First-principles data

Formula	Symmetry	System	Method	Remark	Result
(2×1) Si<sub>0.5</sub>Ge<sub>0.5</sub>(100) with one hydrogen atom chemisorbed on each atom of the surface dimers	-	etch step (*Si)2Ge(OH)2 + H2O(g) + H2O(g) → (*Si)Ge(OH)3 + *SiH + H2O(g) (H2O breaking the Ge-Si back bond, with a second H2O as the proton's relay; once the site has reacted with 1 H2O), at the Ge that starts bonded to O at 1.79, O at 1.81, Si at 2.40 and Si at 2.41 Å, whose 2.40 Å bond breaks, 1.22 nm² cell	transition-state theory on HSE06-D3(BJ)//r2SCAN+rVV10 with a ωB97M-V cluster correction	r2SCAN+rVV10 missed its lab check on barriers; one random arrangement of the alloy	log10 of the rate constant of crossing the barrier in s⁻¹ (from the adsorbed state, 25 °C) -26.4; log10 of the rate constant of crossing the barrier in s⁻¹ (from the adsorbed state, 250 °C) -10.1; log10 of the rate constant of crossing the barrier in s⁻¹ (from the adsorbed state, 600 °C) -1.5
aqueous-phase Si-N cleavage by HF + HCl in Si(NH<sub>2</sub>)<sub>3</sub>-N(SiH<sub>3</sub>)<sub>2</sub> (SiN cluster model)	-	3 further explicit waters, etchant at 1 mol/L, its parts already together, associative path	LC-ωPBE-D3(BJ)/SMD//B3LYP-D4	this method missed its lab check	Gibbs energy of the reactant complex relative to the separated reactants (25 °C) -33.5 kJ/mol; Gibbs energy of the first transition state relative to the separated reactants (Si-O forms, 25 °C) -19.8 kJ/mol; Gibbs energy of the first intermediate relative to the separated reactants (adduct, 25 °C) -39.7 kJ/mol; Gibbs energy of the second transition state relative to the separated reactants (2 H transfers, 25 °C) -40.3 kJ/mol; Gibbs energy of the second intermediate relative to the separated reactants (adduct, 25 °C) -93.7 kJ/mol; Gibbs energy of the third intermediate relative to the separated reactants (adduct, 25 °C) -81.2 kJ/mol
OCH<sub>3</sub>-terminated α-cristobalite SiO<sub>2</sub>(101) (4.9 OCH<sub>3</sub>/nm²)	-	band of the Si-O stretch of O bonded to C and Si (mixed with the motion of the slab's own bonds; O-C stretch of CH3 bonded to O; 8 modes per cell), 1.6 nm² cell	r2SCAN+rVV10	such values missed their lab check in r2SCAN+rVV10; less sure, as it couples to atoms that were held	harmonic wavenumber of the band's lowest mode 821 cm-1; harmonic wavenumber of the band's highest mode 850 cm-1; harmonic wavenumber (as seen by a field normal to the surface) 850 cm-1; harmonic wavenumber (as seen by a field parallel to the surface) 828 cm-1
hexagonal HfOsSi	P-62m, No. 189	r2SCAN structure	LAK + Boltzmann transport with a constant mean free path	the same calculation in r2SCAN missed its lab check; a component's sign depends on the scattering that is assumed; so anisotropic that a polycrystal's value can lie far from the mean	ordinary weak-field Hall coefficient at 295 K (negative if electron-like) (field along a) -2.56 ×10⁻¹⁰ m³/C; ordinary weak-field Hall coefficient at 295 K (negative if electron-like) (field along c) -13.6 ×10⁻¹⁰ m³/C; ordinary weak-field Hall coefficient at 295 K (negative if electron-like) (averaged over directions) -6.24 ×10⁻¹⁰ m³/C